| compound | space group | system | theory | remark | result |
|---|---|---|---|---|---|
| Sc2Pt3Sn | P-3m1 | - | DFT (r2SCAN) | - | density of states within about 0.4 eV of the Fermi level 0.454 states/eV per atom |
| Nb4Pt5Ge5 | P1, #1 | point defect V(Nb)×, 28-atom simulation cell, with respect to the elemental phases | SevenNet-0 (machine-learned potential) | - | formation energy 1.25 eV |
| SnZrNb2S8 | P2/m, #10 | point defect Sn(Nb)× (site 2 of 2), 24-atom host supercell | HSE06+D3(BJ) | - | density of states within about 0.4 eV of the Fermi level 0.300 states/eV per atom |
| alpha-Nb3Br8 | - | 2D slab, 2-layer slab | r2SCAN+D3(BJ)-ATM | - | cleavage energy 0.24 J/m² |
| Co5NiS8 | F-43m, #216 | point defect Cu(Ni), 1/4 substitution | BEEF-vdW | - | density of states within about 0.4 eV of the Fermi level 0.674 states/eV per atom |
| LuCl2Br | C2/m, #12 | - | r2SCAN+D3(BJ) | - | bulk modulus 16 GPa |
| CsCl-type UAs (110) | - | slab thickness = 14.6 Å | HSEsol | - | density of states within about 0.2 eV of the Fermi level 0.362 states/eV per atom; spin polarisation near the Fermi level 57.91 % |
| Ca4YSe5 | I4/mmm | - | PET-MAD-S 1.6 (machine-learned potential) | without LO-TO splitting | highest zone-center phonon frequency 216 cm⁻¹ |
| MgFeRhPt (110) | F-43m, #216 | slab thickness = 4.3 Å | HISS | - | theoretical band gap 0.00 eV |
| Cd2SeTe | Pmm2, #25 | point defect Cl(Se) (site 2 of 3), 1/6 substitution | DFT (r2SCAN) | - | lattice constant a 4.547 Å; lattice constant b 4.521 Å; lattice constant c 18.92 Å; mean distance from the doped site to its 4 nearest neighbours 2.807 Å; change in volume per atom 1.504 % |
| LuBiO4 | C2/c | - | DFT (r2SCAN) | - | theoretical smallest direct gap 1.063 eV |
| Ag2SnFCl5 | I4mm, #107 | - | DFT (PBEsol) | - | volume 30.2 Å³ per atom |